At the HSE06 level, MgHfZnGa in Pmmm, no. 47 (+1.5% isotropic strain within the (010) plane) (remark: without LO-TO splitting) shows a highest phonon wavenumber at q = 0 (without LO–TO splitting) of 288 1/cm.
At the SG4 level, LiSrP in P-6m2, no. 187 (-1.2% isotropic strain within the (11-20) plane) shows a min. optical phonon freq. at Γ (imag. as negative) of 139.1 1/cm.
According to PBEsol, Sr2Y2NaAgSe6 in Amm2 has a min. optical phonon freq. at Γ (imag. as negative) of 31.35 1/cm, a mean clamped-ion dielectric constant of 7.122 and a polarization-averaged long-wavelength refractive index of 2.669.
According to HSE06, Er2BiS2 in I4/mmm has a computed band gap Eg of 0.00 eV.
According to LDA, InSnIBr2 in C2/m, no. 12 has a harmonic average of the effective mass of holes over crystal directions of 0.407 m_e.
At the PBE0 level, Ag2SrSnCl6 in R3, no. 146 shows a K0 of 24 GPa.
At the PBEsol level, SrAl2S2Se2 in Cccm, no. 66 shows a harmonic average of the effective mass of holes over crystal directions of 0.744 m_e, an arithmetic mean of the Voigt and Reuss shear moduli of 22.76 GPa, an E_VRH of 56.74 GPa, a Γ-point frequency of the computational cell's topmost phonon branch of 473.6 1/cm, a νH of 0.246 and a polycrystalline longitudinal elastic wave velocity vl of 4.380 km s⁻¹.
At the r2SCAN+D4 level, AgZn2AlS2O2 in Fmm2, no. 42 shows a harmonic average of the effective mass of holes over crystal directions of 0.685 m_e, a Γ-point frequency of the computational cell's topmost phonon branch of 723.5 1/cm and a formation energy referenced to the I-42m phases of AgZn2AlS4 and AgZn2AlO4 of 63.30 meV atom⁻¹.
At the HSE06 level, In2Ga2NAs3 in R3m, no. 160 shows a computed band gap Eg of 0.00 eV.
At the PET-OMat-S (machine-learned potential) level, Mg2Hg5Te7 in R3m shows a c44 of 12.16 GPa, a νH of 0.312, a polycrystalline longitudinal elastic wave velocity vl of 2.861 km s⁻¹, a shear sound speed (polycrystalline) of 1.496 km s⁻¹ and a θD from the mean sound velocity of 150.4 K.
According to DD-RSH-CAM+SOC, Sc2HfZrN2O4 in C2 has a computed smallest direct gap of 4.605 eV.
According to PET-MAD-S 1.6 (machine-learned potential), In3AlAs3Sb in Pm, no. 6 has a K0 of 54 GPa.
According to PBEsol, BaCaMgTe3 in Cmcm, no. 63 (-1.5% isotropic strain within the (100) plane) has a computed smallest direct gap of 1.370 eV.
At the mBEEF level, Rb2NaMgF6 in Fm-3m, no. 225 shows a formation energy from the elements of -2.94 eV/atom.
According to AM05, Ba2LaO3F in P4/nmm, no. 129 has a computed smallest direct gap of 2.648 eV.
According to r2SCAN, Ge2Si in Imma, no. 74 has a cell parameter a of 3.950 Å, a length of lattice vector b of 11.86 Å, a lattice constant c of 5.589 Å, a theoretical density of 4.399 g/cm3 and a mean nearest-neighbour distance of 2.393 Å.
According to HSE06, Pb3SeTe2 in Immm, no. 71 has a computed smallest direct gap of 0.972 eV.
According to r2SCAN+rVV10, Ga5AlN5As in P3m1, no. 156 has an atomic volume of 12.8 Å^3/atom.
At the PBEsol level, SnSe2O6 in P2_1/c, no. 14 (+2.4% isotropic strain within the (100) plane) shows an atomic volume of 15.5 Å^3/atom.
According to LDA+U, GdOH in P4/nmm has an average electron effective mass of 0.38 m_e.
According to SevenNet-l3i5 (machine-learned potential), Mo4V2C3 in P31m, no. 157 has an atomic volume of 12.1 Å^3/atom.
According to PBEsol, Ag6AsPS8 in Pm, no. 6 (-2.4% axial strain in the [100] direction) has a min. optical phonon freq. at Γ (imag. as negative) of 22.18 1/cm.
According to HSE06, Sr5Mg in R32, no. 155 (remark: doubtful: the average over energy may be far from the value at the Fermi level itself, and can even change the other way) has a density of states within about 0.2 eV of the Fermi energy of 0.945 states/eV per atom.
According to HSE06, NbW2C2N in Amm2, no. 38 has a density of states within about 0.2 eV of the Fermi energy of 0.066 states/eV per atom.